Relaxed structures from a DFT study of an adlayer of acac on Pt(111)

They can include metastable forms and reference structures, such as a clean host or a free molecule. Learned potentials proposed many of the starting structures, and made any amorphous part.

A slab (C45H63O18Pt76), relaxed in rev-vdW-DF2 with the first 38 atoms held:
202
Lattice="12.1874 0 0 -6.0937 10.5546 0 0 0 27.5" pbc="T T F"
Pt 0 0 6
Pt 4.811 0.555 6
Pt 9.622 1.111 6
Pt 2.245 1.667 6
Pt 7.056 2.222 6
Pt -0.321 2.777 6
Pt 4.49 3.333 6
Pt 9.301 3.889 6
Pt 1.924 4.444 6
Pt 6.735 5 6
Pt -0.641 5.555 6
Pt 4.169 6.111 6
Pt -3.207 6.666 6
Pt 1.604 7.222 6
Pt 6.414 7.777 6
Pt -0.962 8.333 6
Pt 3.849 8.888 6
Pt -3.528 9.444 6
Pt 1.283 9.999 6
Pt 3.207 0.37 8.283
Pt 8.018 0.926 8.283
Pt 0.641 1.481 8.283
Pt 5.452 2.037 8.283
Pt 10.263 2.592 8.283
Pt 2.886 3.148 8.283
Pt 7.697 3.703 8.283
Pt 0.321 4.259 8.283
Pt 5.132 4.814 8.283
Pt -2.245 5.37 8.283
Pt 2.566 5.925 8.283
Pt 7.377 6.481 8.283
Pt 0 7.036 8.283
Pt 4.811 7.592 8.283
Pt -2.566 8.147 8.283
Pt 2.245 8.703 8.283
Pt -5.132 9.258 8.283
Pt -0.321 9.814 8.283
Pt 4.49 10.369 8.283
Pt 1.612 0.233 10.528
Pt 6.407 0.752 10.532
Pt 11.224 1.297 10.528
Pt 8.671 2.381 10.54
Pt 6.053 3.505 10.546
Pt -1.289 4.067 10.51
Pt 8.34 5.164 10.496
Pt 0.993 5.72 10.514
Pt 5.786 6.3 10.527
Pt -1.593 6.873 10.498
Pt 3.239 7.427 10.517
Pt -4.18 7.986 10.512
Pt 0.647 8.534 10.514
Pt -1.896 9.657 10.547
Pt 1.315 2.968 10.609
Pt 3.519 4.602 10.606
Pt 5.467 9.052 10.628
Pt 2.947 10.178 10.592
Pt 3.843 1.855 10.676
Pt -0.661 5.561 12.726
Pt -3.186 6.659 12.717
Pt 1.643 7.259 12.725
Pt -3.504 9.463 12.731
Pt 0.027 0.047 12.796
Pt 7.102 2.252 12.803
Pt -0.323 2.792 12.787
Pt 9.286 3.898 12.836
Pt 6.746 4.988 12.769
Pt 4.177 6.154 12.761
Pt -0.896 8.365 12.821
Pt 1.334 10.057 12.775
Pt 4.882 0.642 12.926
Pt 9.668 1.149 12.948
Pt 6.455 7.769 12.911
Pt 2.263 1.663 13.012
Pt 4.497 3.426 12.999
Pt 1.858 4.506 12.963
Pt 3.892 8.934 13.004
H -0.079 6.292 14.746
H 4.168 5.769 14.79
H 8.518 5.962 14.797
H -3.125 7.691 14.843
H 1.219 9.398 14.813
H -0.387 2.559 14.921
H -4.709 9.796 14.932
O 1.857 4.536 15.041
O 6.354 7.56 14.976
O -1.168 8.318 14.963
O 3.647 8.492 15.039
H -2.913 9.826 14.968
O 2.175 1.799 15.095
O 4.54 3.223 15.068
H -0.983 4.784 15.14
O 4.883 0.39 15.188
H 6.707 2.151 15.191
H 5.47 10.316 15.158
O 9.588 1.214 15.334
O 9.276 3.858 15.434
H 6.856 4.595 15.375
C -3.574 6.874 15.426
H 1.496 7.762 15.393
C -0.29 5.544 15.537
C -3.826 9.999 15.56
C 1.051 8.726 15.699
H 7.704 0.832 15.849
C 1 4.94 15.94
C 4.284 5.515 15.87
C 7.269 7.292 15.867
C -0.385 8.579 15.897
C 2.204 0.856 15.988
C 6.814 1.456 16.04
C -0.613 2.401 15.998
C 5.641 0.606 16.141
C 4.374 4.049 16.053
C 4.191 8.918 16.147
C 10.243 1.834 16.194
C 5.319 9.869 16.155
H 5.174 6.016 16.253
H -2.909 6.637 16.263
H 0.123 1.701 16.413
C 8.557 3.934 16.441
C 7.194 4.425 16.41
H 3.439 5.936 16.423
H -0.803 6.016 16.383
H -3.825 9.329 16.423
H 6.223 9.363 16.498
H -0.49 3.312 16.582
H 1.577 9.109 16.575
H 11.259 0.06 16.936
H 6.518 3.753 16.943
H 6.989 1.968 16.991
H 7.115 5.35 16.997
C 6.913 7.395 17.209
H -2.066 8.69 17.248
C -0.987 8.882 17.241
C 2.064 1.212 17.34
C 4.367 3.495 17.346
C 1.351 4.805 17.279
H 2.896 7.687 17.343
H 4.29 2.413 17.426
H 5.887 7.656 17.444
C 3.697 8.422 17.356
H 1.87 2.264 17.55
H 2.352 4.445 17.493
C -0.783 10.451 17.468
C 9.642 1.979 17.596
H 8.783 1.311 17.682
C 9.187 3.477 17.746
H 4.321 0.267 17.769
H -2.091 4.096 17.858
O -3.282 6.611 18.236
C 7.758 7.095 18.337
O 0.78 7.629 18.283
C 0.495 5.022 18.412
O -0.735 5.218 18.351
C -0.335 8.102 18.404
O -3.599 9.679 18.427
O 1.424 10.469 18.378
C 2.129 0.321 18.474
C 6.329 0.098 18.593
C 4.46 4.261 18.557
O 4.652 5.494 18.591
C 4.185 8.812 18.654
C 10.568 1.776 18.824
O -0.497 2.242 18.839
O 5.142 9.596 18.841
C 8.341 3.595 19.01
O 7.237 3.062 19.059
H -1.53 6.946 19.642
C 7.153 7.304 19.704
C -1.121 7.969 19.673
H 2.428 8.139 19.742
H 6.625 8.264 19.749
H -1.97 8.66 19.734
H 9.154 0.45 19.82
H 3.951 2.508 19.771
C 1.149 4.971 19.775
H 2.118 5.484 19.771
C 1.792 0.854 19.851
H 1.678 1.939 19.896
C 4.327 3.531 19.879
H 8.964 5.393 19.888
H 6.407 6.509 19.884
H 3.876 7.131 19.918
C 3.52 8.174 19.855
C 5.843 0.437 19.974
H 4.77 0.271 20.112
H 0.838 0.394 20.148
C 9.943 1.168 20.06
H 6.069 1.501 20.136
H 1.302 3.92 20.063
C 8.934 4.328 20.17
H -2.198 4.057 20.315
H 5.317 3.508 20.356
H 3.656 4.099 20.536
H 0.481 5.433 20.513
H 7.935 7.266 20.472
H -0.442 8.051 20.533
H 2.558 0.511 20.563
H 10.734 0.699 20.655
H 9.497 1.972 20.664
H 0.329 10.417 20.709
H 3.809 8.712 20.767
H 8.337 4.173 21.077
